{"formula": "Zr₃SiN (132) surface", "sg": "Cmcm", "xc": "DFT-r2SCAN", "vacuum work function [eV]": 3.5}
{"formula": "Al₁₆O₂₃", "sg": "C2", "xc": "r²SCAN+rVV10", "shear modulus G [GPa]": 157, "modulus of elasticity [GPa]": 389}
{"formula": "SnTiO₄", "sg": "P2/c", "xc": "DFT-HSE06", "calculated E_gap [eV]": 4.4}
{"formula": "Ga₇Te₈Cl₅", "sg": "P1", "xc": "r²SCAN+rVV10", "total magnetic moment per atom [μ_B/atom]": 0.0}
{"formula": "Ti₂CS (0001) surface", "sg": "P6₃/mmc", "case": "slab: large", "xc": "BEEF-vdW, on RPBE's structures", "BEEF-vdW hydrogen adsorption energy E_ads [eV]": -0.80}
{"formula": "PoO₂", "sg": "Fm3̄m", "xc": "r²SCANh", "E_f [eV/atom]": -1.0, "expt.": "formation enthalpy = -60 kcal/mol (298 K)"}
{"formula": "Al₂MgP₂S", "sg": "Pmn2₁", "xc": "HSEsol", "calculated E_gap [eV]": 2.5}
{"formula": "Mo₆TiS₁₄Cl₁₂", "sg": "R3̄m", "xc": "r²SCAN+D4", "shear modulus G [GPa]": 10, "modulus of elasticity [GPa]": 26}
{"formula": "Zn4Se3S", "sg": "R3m", "xc": "DFT-HSE06", "calculated smallest valence-to-conduction band separation at the same k-point [eV]": 2.48, "calculated band gap including spin-orbit coupling [eV]": 2.34}
{"formula": "Cr₅Li₄F₃₀", "sg": "P1̄", "xc": "r²SCAN+U+rVV10", "bulk modulus K [GPa]": 25}
{"formula": "rhombohedral perovskite AlLaO₃", "case": "ion: Cu, by: interstitial, directions: 1", "xc": "HSE06 (on a learned potential's structures, which DFT didn't relax again where its forces were small, with any size correction from that potential's own relaxations, and in HSE06's lattice)", "HSE06 migration barrier of interstitial Cu along the lowest-energy path [eV]": 1.06}
{"formula": "AlGa₂₆NbTi₈BaO₅", "sg": "Amm2", "xc": "DFT-r2SCAN", "calculated E_gap [eV]": 0.0}
{"formula": "ZrInCuSe₂S", "sg": "P3̄m1", "xc": "r²SCAN+rVV10", "ρ [g/cm3]": 5.69, "E_hull (compound itself excluded from the hull) [meV atom⁻¹]": 188, "atomisation energy per atom [eV/atom]": 4.42, "N(EF) [per eV per atom]": 0.45}
{"formula": "Pd₅GeTe₂", "sg": "I4/mmm", "xc": "DFT-r2SCAN", "volume [A^3/atom]": 20}
{"formula": "MgNbO3", "sg": "P-1", "case": "no spin", "xc": "DFT-r2SCAN", "calculated E_gap [eV]": 0.9}
{"formula": "MnZrGe", "sg": "P6̄2m", "xc": "DFT-r2SCAN", "ρ [g/cm3]": 7.05, "E_hull (compound itself excluded from the hull) [meV atom⁻¹]": -98, "atomisation energy per atom [eV/atom]": 4.98, "N(EF) [per eV per atom]": 0.34}
{"formula": "Cu6NbO8", "sg": "I422", "xc": "DFT-r2SCAN", "total magnetic moment per atom [μ_B/atom]": 0.0}
{"formula": "Zn₂CoTi (312) surface", "sg": "I4/mmm", "xc": "DFT-r2SCAN", "E_surf [J/m²]": 1.7}
{"formula": "TaHfLaO₆", "sg": "Pna2₁", "xc": "evGW0 from r²SCAN", "smallest direct gap from eigenvalue self-consistent GW0 [eV]": 6.76}
{"formula": "GaAsO₄", "sg": "Pna2₁", "xc": "DFT-r2SCAN", "ρ [g/cm3]": 3.40, "E_hull (compound itself excluded from the hull) [meV atom⁻¹]": 27, "atomisation energy per atom [eV/atom]": 4.47, "expt.": "GaAsO4 (hexagonal, P3121): density = 4.2 g/cm³"}
{"formula": "Ta5NbIr4Pt2Al4Sb2", "sg": "Amm2", "case": "neutral Pt vacancy", "xc": "DFT-r2SCAN", "vacancy-induced Δμ_tot [Bohr magnetons]": 0.00}
{"formula": "ZnSnP2", "sg": "P-3m1", "xc": "DFT-PBEsol", "ρ [g/cm3]": 4.64, "E_hull (compound itself excluded from the hull) [meV atom⁻¹]": 92, "N(EF) [per eV per atom]": 0.17, "expt.": "ZnSnP2 (chalcopyrite, I-42d): density = 4.52 g/cm³ (298 K, X-ray)"}
{"formula": "ThAlY₃Ge₃O₁₄", "sg": "R3̄m", "xc": "DFT-r2SCAN", "bulk modulus K [GPa]": 211}
{"formula": "Re2O7", "sg": "P212121", "case": "(001) surface", "xc": "DFT-r2SCAN", "ionization energy [eV]": 9.2}